Computed values

formula & space group & system & theory & remark & result \\
\hline
SnGeS$_{4}$ & No. 4 & - & GGA-PBEsol & - & calculated band gap 1.64 eV \\
BeCdHgSe$_{3}$ & No. 156 & - & PET-OMat-S (machine-learned potential) & - & arithmetic mean of the Voigt and Reuss shear moduli 17.11 GPa; isotropic Young's modulus in the Voigt–Reuss–Hill (VRH) scheme 45.96 GPa; elastic stiffness constant C$_{11}$ 65.42 GPa; elastic stiffness constant C$_{12}$ 36.63 GPa; elastic stiffness constant C$_{13}$ 35.29 GPa; elastic stiffness constant C$_{33}$ 102.6 GPa \\
B$_{2}$NP & No. 160 & +0.75% biaxial strain in the (0001) plane & HISS & - & calculated band gap 1.56 eV \\
NiSn & No. 194 & +0.75% uniaxial strain along [0001] & r²SCAN & - & density of states N(E) averaged over approximately E$_{F}$ ± 0.2 eV 0.502 states/eV per atom; Fermi-surface average of v$_{F}$ 7.267 10⁵ m/s; strain energy E$_{s}$ 0.388 meV/atom; uniaxial stress σ (positive in tension) 1.022 GPa \\
Ca$_{2}$CuInS$_{4}$ & No. 121 & - & r²SCAN & - & mean atomic volume 25.8 Å³ per atom \\
Mg$_{2}$V$_{2}$IBr$_{7}$ & No. 8 & - & rVV10 & not the ground state & largest local spin magnetic moment μ$_{spin}$ 2.655 μB \\
Pb$_{4}$Sn$_{2}$SeTe$_{5}$ & No. 156 & - & DD-r2SCANH & - & calculated band gap 0.77 eV \\
Sr$_{2}$AsPS$_{6}$ & No. 146 & - & HSE06+D3(BJ) & - & minimum optical phonon frequency ω$_{min}$ at the Γ point (imaginary modes negative) 56.91 cm-1 \\